Calculated properties

V2Ti2AlN3 in P6_3/mmc, wavelength: 633, thickness: 10
functional: PBEsol
spectrally averaged (400–700 nm) volume-normalised absorption of a small nanosphere in water: 12.3 μm² per μm³
spectrally averaged (700–1350 nm) volume-normalised absorption of a small nanosphere in water: 3.51 μm² per μm³
mean interband contribution to Im ε between 800 and 2500 nm: 34.1

Hf3MoC4 in R-3m
functional: G0W0 from r²SCAN
G0W0 electron lifetime at 2 eV: 7.0 fs
electron inelastic mean free path λ at 2 eV in the G0W0 approximation: 3.5 nm
electron inelastic mean free path λ at 5 eV in the G0W0 approximation: 1.53 nm
G0W0 hole lifetime at 2 eV: 11.8 fs
hole IMFP at 2 eV (G0W0): 6.2 nm